Computed values

SnPd$_2$Mg$_3$ in Cmmm by r2SCAN meta-GGA → Im ε$_{inter}$ at ħω = 3 eV 12, Im ε$_{inter}$ at ħω = 5 eV 5.4
Ga$_2$CuPdSr in I$\bar{4}$m2 by r2SCAN meta-GGA → Im ε$_{inter}$ at ħω = 0.5 eV 57, Im ε$_{inter}$ at ħω = 0.75 eV 37, Im ε$_{inter}$ at ħω = 1 eV 30, Im ε$_{inter}$ at ħω = 1.25 eV 23, Im ε$_{inter}$ at ħω = 1.5 eV 18, Im ε$_{inter}$ at ħω = 2 eV 13
Zr$_3$Hf$_7$ in Immm by r2SCAN meta-GGA → Im ε$_{inter}$ at ħω = 0.5 eV 74, Im ε$_{inter}$ at ħω = 0.75 eV 52, Im ε$_{inter}$ at ħω = 1 eV 32, Im ε$_{inter}$ at ħω = 1.25 eV 26, Im ε$_{inter}$ at ħω = 1.5 eV 26, Im ε$_{inter}$ at ħω = 2 eV 21
Zn$_4$Au$_8$Ca in I4/mmm by r2SCAN meta-GGA → Im ε$_{inter}$ at ħω = 3 eV 4.7, Im ε$_{inter}$ at ħω = 5 eV 5.3
Sc$_3$SeS$_2$ in Immm by r2SCAN meta-GGA → Im ε$_{inter}$ at ħω = 0.5 eV 75, Im ε$_{inter}$ at ħω = 0.75 eV 25, Im ε$_{inter}$ at ħω = 1 eV 9.2, Im ε$_{inter}$ at ħω = 1.25 eV 5.3, Im ε$_{inter}$ at ħω = 1.5 eV 3.5, Im ε$_{inter}$ at ħω = 2 eV 2.5
InRu$_5$Hf$_4$ in P4/mmm by r2SCAN meta-GGA → Im ε$_{inter}$ at ħω = 3 eV 20, Im ε$_{inter}$ at ħω = 5 eV 12
AuCu$_5$Y$_6$ in Cmmm by r2SCAN meta-GGA → Im ε$_{inter}$ at ħω = 0.5 eV 57, Im ε$_{inter}$ at ħω = 0.75 eV 50, Im ε$_{inter}$ at ħω = 1 eV 32, Im ε$_{inter}$ at ħω = 1.25 eV 14, Im ε$_{inter}$ at ħω = 1.5 eV 7.2, Im ε$_{inter}$ at ħω = 2 eV 5.3
Sn$_2$NbHf$_3$C$_2$ in P3m1 by r2SCAN meta-GGA → Im ε$_{inter}$ at ħω = 0.5 eV 48, Im ε$_{inter}$ at ħω = 0.75 eV 28, Im ε$_{inter}$ at ħω = 1 eV 29, Im ε$_{inter}$ at ħω = 1.25 eV 23, Im ε$_{inter}$ at ħω = 1.5 eV 19, Im ε$_{inter}$ at ħω = 2 eV 15